Simulation summary

We ran PET-OMAD-S (machine-learned potential) on the (100) surface of In3BiSe in P21/m (13.0 Å film) and found that its E_surf is 0.4 J m⁻². When a neutral Cu vacancy (10-fold site) in Ba2Cu3BiO6 in P4/mmm (48-atom cell) is calculated with PBEsol, the D(E) averaged from about 0.4 eV below to about 0.4 eV above EF is 0.519 states/eV per atom. When the (101) surface of anatase TiO2 in I41/amd (7.0 Å film) is calculated with r2SCAN, the E_vac − E_CBM is 4.7 eV. In experiments on TiO2 (anatase, I41/amd), the electron affinity is 4.2 eV. When Hf5W4 in I4/mmm is calculated with PBEsol, the D(E) averaged from about 0.4 eV below to about 0.4 eV above EF is 1.100 states/eV per atom. We ran LDA on As substituting for S in SiSSe in P-1 (1 in 12) (remark: doubtful: it includes the strain energy of another functional's geometry) and found that its substitutional energy is 2.2 eV. When V3N5 in Cmcm is calculated with MACE-MPA-0 (machine-learned potential), the formation energy is -0.5 eV/atom. We ran LDA on a neutral Cu_Zn center (13-fold site) in Au2CuZn4 in R-3m (supercell of 28 atoms) (remark: doubtful) and found that its D(E) averaged from about 0.4 eV below to about 0.4 eV above EF is 0.240 states/eV per atom. We ran vdW-DF-cx on a (100)-oriented surface of HfCoSi3 in Cmmm (7.6 Å thin film) and found that its D(E) averaged from about 0.2 eV below to about 0.2 eV above EF is 0.610 states/eV per atom.